formula	symmetry	case	theory	result
MnWO4	P2/c	biaxially strained by +4.5% in the (100) plane, cell otherwise fixed	PBEsol	⟨d$_{NN}$⟩ 1.906 Å; minimum first-shell distance around W 1.808 Å; largest W–ligand distance in the first coordination shell 2.177 Å
InSe	-	two-dimensional crystal, biaxially strained in plane by -1.5%	PBEsol	⟨d$_{NN}$⟩ 2.627 Å; vertical height h between the lowest and highest atoms 5.411 Å; minimum first-shell distance around In 2.627 Å; largest In–ligand distance in the first coordination shell 2.774 Å
ZnY$_{2}$O$_{4}$	#160	-4.5% (11$\bar{2}$0) biaxial strain, out-of-plane dimension fixed	PBE	⟨d$_{NN}$⟩ 2.060 Å; minimum first-shell distance around Y 2.077 Å; largest Y–ligand distance in the first coordination shell 2.376 Å
Pb$_{3}$Si$_{5}$	#38	sheared by +2.4% between the [001] and [010] axes	PBEsol	⟨d$_{NN}$⟩ 2.480 Å; minimum first-shell distance around Si 2.368 Å; largest Si–ligand distance in the first coordination shell 2.756 Å
PbSnTe2	P4/mmm	+1.5% uniaxial strain along [100], other dimensions held	PBEsol	⟨d$_{NN}$⟩ 3.185 Å; minimum first-shell distance around Sn 3.185 Å; largest Sn–ligand distance in the first coordination shell 3.209 Å
Bi$_{3}$SbTe$_{6}$	-	two-dimensional crystal, ε = +2.4% along the shortest lattice translation, zero transverse strain	PBE	⟨d$_{NN}$⟩ 3.087 Å; vertical height h between the lowest and highest atoms 7.454 Å; minimum first-shell distance around Te 2.972 Å; largest Te–ligand distance in the first coordination shell 3.305 Å
PF$_{4}$Br	#129	lattice fixed to that of PF$_{4}$I	PBE	⟨d$_{NN}$⟩ 1.810 Å; Br-site bond length averaged over the 20 nearest neighbours 3.676 Å
Ba2AgSb	Fm-3m	+1.12% shear strain between [110] and [001]	PBE	⟨d$_{NN}$⟩ 3.604 Å; minimum first-shell distance around Sb 3.609 Å; largest Sb–ligand distance in the first coordination shell 3.641 Å
Gd2CuO4	I4/mmm	-1.5% uniaxial strain along [001], other dimensions held	PBE	⟨d$_{NN}$⟩ 2.142 Å; minimum first-shell distance around Cu 1.956 Å; largest Cu–ligand distance in the first coordination shell 1.956 Å
MoWN$_{2}$	#194	+3% uniaxial deformation along [1$\bar{1}$00], cell otherwise fixed	PBEsol	⟨d$_{NN}$⟩ 2.170 Å; minimum first-shell distance around W 2.209 Å; largest W–ligand distance in the first coordination shell 2.214 Å
Sn$_{3}$Ge$_{5}$	#215	lattice fixed to that of Sn$_{3}$Si$_{5}$	PBEsol	⟨d$_{NN}$⟩ 2.483 Å; Ge-site bond length averaged over the 4 nearest neighbours 2.513 Å
Sr2ZrTiO6	Pmna	on the lattice of Sr2HfZrO6	PBE	⟨d$_{NN}$⟩ 2.162 Å; Ti-site bond length averaged over the 6 nearest neighbours 2.045 Å